DFT results

We ran r²SCAN on AgF8Na2Zr (Cmmm, #65) and found that its magnetic moment per atom is 0.0 Bohr magnetons per atom.
We ran r²SCAN on KPdNp2S4 (Cmcm) and found that its magnetic moment per atom is 0.9 Bohr magnetons per atom.
We ran r2SCAN+rVV10 on AuGa2NiTe4 (I-4, #82) and found that its magnetic moment per atom is 0.0 Bohr magnetons per atom.
We ran r2SCAN+rVV10 on AsLaY (I4/mmm, #139) and found that its magnetic moment per atom is 0.2 Bohr magnetons per atom.
We ran r2SCAN+U on F9Li2MoTl3 (P-3m1, #164) and found that its magnetic moment per atom is 0.1 Bohr magnetons per atom.
We ran r²SCAN on O6Pd3Sn (Cmmm, #65) and found that its magnetic moment per atom is 0.0 Bohr magnetons per atom.
We ran r²SCAN on YBiRu2O7 (Imma) and found that its magnetic moment per atom is 0.0 Bohr magnetons per atom.
When S4SiTe4V4 (F-43m, #216) is calculated with r²SCAN, the magnetic moment per atom is 0.0 Bohr magnetons per atom.
When MnS2Sn (R-3m, #166) is calculated with r²SCAN, the magnetic moment per atom is 0.9 Bohr magnetons per atom.
When RbHg2UI6 (R-3) is calculated with r2SCAN+U, the magnetic moment per atom is 0.0 Bohr magnetons per atom.
We ran r²SCAN on MgCrPaO6 (C2) and found that its magnetic moment per atom is 0.1 Bohr magnetons per atom.
We ran r²SCAN on Pd2PtRh (P4/mmm, #123) and found that its magnetic moment per atom is 0.6 Bohr magnetons per atom.